Simulation summary

Task: estimate the rev-vdW-DF2 result for SnZnO2 (space group C2/m).
Answer: m_e* 0.15 m_e